Simulation summary

Formula	System	Theory	Remark	Result
non-crystalline InGaZnO4 formed by cooling at 3 kelvin per picosecond	O atom (bonded to 1 In, 2 Ga and 1 Zn; 2.91 Å from the defect) at interstitial H (charge -1; as H on metal; nearest metals Zn at 1.8 Å, Zn at 2.0 Å, Ga at 2.0 Å, Ga at 2.8 Å and Zn at 3.1 Å)	r2SCAN	not checked against measurements; a learned potential made the glass; usually not the lowest form at this charge; without the cell's charged background, about 0.2 eV higher per unit of positive charge; with the core hole its sign may differ	initial-state O 1s binding-energy shift (relative to its element's mean in the defect-free film) -0.30 eV; initial-state O 1s binding-energy shift (relative to the same atom without the defect) -0.10 eV
gas-phase reaction Si(CH3)3(N(CH3)2) + HOSiH2OSiH2OH → Si(CH3)3(OSiH2OSiH2OH) + HN(CH3)2	second reactant: a molecular model of a pair of neighbouring silanols; surface modeled: silica	PBE0-D3(BJ)//ωB97X-D3(BJ)	not checked against measurements; a proton relay through the neighboring OH wasn't searched, and can be far lower; part of the path wasn't followed, so the barrier may be higher	activation enthalpy at 298 K (from separated reactants, singlet path) 19.8 kJ/mol
corundum (aluminum oxide)	S hopping between interstitial positions, path: the lowest for long-range travel, charge -2	r2SCAN	a rival form or path lies close; not checked against measurements	migration volume (positive if pressure raises the barrier) -1.8 Å³; slope of the migration barrier with tensile biaxial strain in the (001) plane 61 meV/%; slope of the migration barrier with tensile strain under uniaxial stress along [100] (minimum over orientations) -42 meV/%; slope of the migration barrier with tensile strain under uniaxial stress along [100] (maximum over orientations) 117 meV/%
pristine Cu(111)	RuO4 adsorbed on a full inhibitor layer of ethanol (bound by EtOH → C2H5O* + ½ H2; 4.7 per nm²), less one molecule per cell,, cell footprint 1.48 nm², gas pressure set to 10 Pa	transition-state theory on rev-vdW-DF2//r²SCAN+rVV10	not checked against measurements; the inhibitors move aside, over an unknown barrier; with estimated vibrations	log10 of the equilibrium fractional coverage by the intact molecule, ignoring reactions (250 °C) 0.0